{"formula": "NbSe8W3", "sg": "#187", "case": "point defect As_Se (site 2 of 4), 1 in every 24 substituted", "xc": "rVV10", "density of states within about 0.4 eV of the Fermi level [states/eV per atom]": 0.380}
{"formula": "NbMoCo4", "sg": "F-43m", "case": "Sc substituting for Nb, 1 in 4", "xc": "vdW-DF-cx", "density of states within about 0.4 eV of the Fermi level [states/eV per atom]": 1.624, "spin polarisation near the Fermi level [%]": -0.40, "net spin moment of the cell [μB]": 0.337, "largest spin moment on one atom [μB]": 0.023}
{"formula": "InMgPt2Zn2", "sg": "#44", "xc": "PBEsol", "density of states within about 0.4 eV of the Fermi level [states/eV per atom]": 0.289, "energy of mixing from MgPtZn and InPtZn in the Imma structure [meV/atom]": -37.38}
{"formula": "CuO2Zn", "sg": "#156", "case": "point defect Vac_O^{×} (site 1 of 6), 48-atom supercell", "xc": "PBEsol", "density of states within about 0.4 eV of the Fermi level [states/eV per atom]": 0.594}
{"formula": "In2Ni3S2 shandite", "case": "point defect Cd_In (6-fold site), 1 in every 8 substituted", "xc": "PBE", "density of states within about 0.4 eV of the Fermi level [states/eV per atom]": 0.478}
{"formula": "CoPtSi4", "sg": "#123", "xc": "PBEsol", "density of states within about 0.4 eV of the Fermi level [states/eV per atom]": 0.217}
{"formula": "WMoSi4", "sg": "P4/mmm", "case": "neutral Si vacancy (next to 1 Mo, 5 Si and 4 W), 24-atom cell", "xc": "PBEsol", "density of states within about 0.4 eV of the Fermi level [states/eV per atom]": 0.349}
{"formula": "ordered Hf0.5Zr0.5W2", "sg": "#216", "xc": "PBEsol", "density of states within about 0.4 eV of the Fermi level [states/eV per atom]": 0.482}
{"formula": "As4Sc3Th", "sg": "#221", "xc": "r²SCAN", "density of states within about 0.4 eV of the Fermi level [states/eV per atom]": 0.275}
{"formula": "rock-salt NTi", "sg": "#225", "xc": "RPBE", "density of states within about 0.4 eV of the Fermi level [states/eV per atom]": 0.417}
{"formula": "GeSiTi", "sg": "#43", "xc": "BLYP", "density of states within about 0.4 eV of the Fermi level [states/eV per atom]": 0.381}
{"formula": "SiTh", "sg": "#194", "xc": "PBEsol", "density of states within about 0.4 eV of the Fermi level [states/eV per atom]": 0.625}